We ran DFT-r2SCAN on intermetallic La<sub>2</sub>Al in P6<sub>3</sub>/mmc and found that its net magnetic moment is 0.00 μB per atom.

When the lithium cadmium phosphide LiCdP in Pnma is calculated with DFT-HSE06, the net magnetic moment is 0.00 μB per atom.

We ran DFT-r2SCAN on TaVFe2Sb2 in P-4m2 and found that its net magnetic moment is 0.00 μB per atom.

We ran r²SCAN+rVV10 on As<sub>2</sub>S<sub>3</sub> in P2<sub>1</sub> and found that its net magnetic moment is 0.00 μB per atom.

We ran r²SCAN+rVV10 on the calcium boride CaB<sub>2</sub> in P6/mmm and found that its net magnetic moment is 0.00 μB per atom.

We ran r²SCAN+rVV10 on the molybdenum selenide Mo<sub>2</sub>Se in P4/nmm and found that its net magnetic moment is 0.00 μB per atom.

We ran optB86b-vdW on BaO<sub>3</sub>Te in R3c and found that its net magnetic moment is 0.00 μB per atom.

When LiMnO2 in I41/amd is calculated with r²SCAN+U, the net magnetic moment is 0.00 μB per atom.

We ran r²SCAN+rVV10 on the barium magnesium cadmium arsenide Ba<sub>2</sub>MgCd<sub>2</sub>As<sub>4</sub> in C2/m and found that its net magnetic moment is 0.00 μB per atom.

When the calcium lead fluoride CaPb<sub>2</sub>F<sub>6</sub> in P-62m is calculated with DFT-r2SCAN, the net magnetic moment is 0.00 μB per atom.

We ran DFT (LDA) on Zr2Ir in I4/mcm and found that its net magnetic moment is 0.00 μB per atom.

When the sodium lithium iridium nitride Na<sub>3</sub>Li<sub>2</sub>Ir<sub>3</sub>N<sub>3</sub> in P-62m is calculated with DFT-r2SCAN, the net magnetic moment is 0.00 μB per atom.